a symmetric Σ9 (221)[11̄0] tilt boundary with P-for-Ru substitution in RuAl (CsCl prototype) (1.25 at/nm² of solute) was studied in RPBE (remark: not checked against measurements), where its energy of segregation from the same kind of site in bulk RuAl to the most stable site (negative if bound) equals -1.73 eV.